{"formula": "InZn7Ca2", "sg": "#115", "case": "nickel-for-zinc substitution (NiZn) (site 3 of 5), doped with 3.57% nickel", "xc": "r2SCAN", "cell length a [angstrom]": 4.189, "lattice parameter c [angstrom]": 10.99, "⟨d_NN⟩ (dopant site, 4-fold coordination) [angstrom]": 2.541, "relative variation of the volume per atom [%]": -1.009}
{"formula": "rocksalt scandium monoselenide", "sg": "#225", "xc": "PBEsol", "cell length a [angstrom]": 5.396, "measured": "a = 5.398 Å (NaCl type, 298 K)"}
{"formula": "WNiP", "sg": "P31m", "case": "As substituting for P (3-fold site), 1 in 9", "xc": "r2SCAN", "cell length a [angstrom]": 5.815, "lattice parameter c [angstrom]": 3.786, "⟨d_NN⟩ (dopant site, 3-fold coordination) [angstrom]": 2.279, "relative variation of the volume per atom [%]": 1.176}
{"formula": "Ag2SrTe2(100)", "sg": "#139", "case": "4.2 Å thick film", "xc": "r2SCAN", "E_surf [J/m^2]": 0.39}